* 4H-SiC (P63mc), P on Si's site next to a vacancy of C, 4H polytype, charge +2, spin 1/2, on the quasi-cubic site of C and the quasi-cubic site of Si, about C3v symmetry, nucleus: Si with 3 C at 1.85 to 1.86 Å, 3.25 Å from the atom with the most spin, mean of 3 alike: PBEsol on HSE06 geometries net unpaired spin inside the atomic Voronoi polyhedron 0.074 electrons
* bixbyite In2O3, pair made of a Ti dopant on an In site and a native O interstitial (Ti_In–O_i), charge 0, spin 1/2, on the In site with 6 O at a mean 2.19 Å, about C1 symmetry, nucleus: Ti with 7 O at 1.85 to 2.23 Å, part of the defect, 1.85 Å from the atom with the most spin: DD-PBE0 on HSE06 geometries (remark: this charge is never the stable one) net unpaired spin inside the atomic Voronoi polyhedron -0.045 electrons
* alpha-quartz SiO2 (P3221), pair made of a B dopant on a Si site and a P dopant on a Si site (B_Si–P_Si), charge -1, spin 1/2, about C1 symmetry, nucleus: P with 4 O at 1.60 to 1.75 Å, part of the defect and with the most spin: r²SCAN on HSE06 geometries (remark: this charge is never the stable one) net unpaired spin inside the atomic Voronoi polyhedron 0.510 electrons
* diamond cubic Si (Fd-3m), Sb on Si's site next to a vacancy of Si, charge 0, spin 1/2, about Cs symmetry, nucleus: Si with 3 Si at 2.34 to 2.35 Å and 1 Sb at 2.59 Å, 6.02 Å from the atom with the most spin: HSE06 (remark: the ground state is unsure) net unpaired spin inside the atomic Voronoi polyhedron 0.038 electrons, l = 0 projected spin population in the atom's PAW sphere 0.002 electrons, p contribution to the site's PAW-sphere spin magnetisation 0.015 electrons
* monoclinic ZrO2 (P21/c), vacancy of O next to interstitial H, charge -2, spin 1/2, on the O site with 4 Zr at a mean 2.21 Å, about C1 symmetry, nucleus: Zr with 1 H at 2.07 Å and 6 O at 2.07 to 2.31 Å, 3.27 Å from the atom with the most spin: r²SCAN on HSE06 geometries net unpaired spin inside the atomic Voronoi polyhedron 0.098 electrons
* monoclinic HfO2, F dopant on an O site (F_O), charge 0, spin 1/2, on the O site with 3 Hf at a mean 2.08 Å, about C1 symmetry, nucleus: Hf with 6 O at 2.07 to 2.27 Å and 1 F at 2.21 Å, with the most spin: HSE06 net unpaired spin inside the atomic Voronoi polyhedron 0.283 electrons, l = 0 projected spin population in the atom's PAW sphere 0.002 electrons, p contribution to the site's PAW-sphere spin magnetisation 0.003 electrons, d-orbital spin population in the atom's PAW sphere 0.248 electrons
* beta-Si3N4, As dopant on a Si site (As_Si), charge -2, spin 1/2, about C1 symmetry, nucleus: Si with 4 N at 1.71 to 1.77 Å, 3.11 Å from the atom with the most spin: r²SCAN on HSE06 geometries (remark: this charge is never the stable one) net unpaired spin inside the atomic Voronoi polyhedron 0.004 electrons
* hafnon (HfSiO4), O monovacancy (V_O), charge -3, spin 1/2, about Cs symmetry, nucleus: Hf with 8 O at 2.09 to 2.38 Å, 5.79 Å from the atom with the most spin: PBEsol on HSE06 geometries (remark: the state is in doubt) net unpaired spin inside the atomic Voronoi polyhedron 0.021 electrons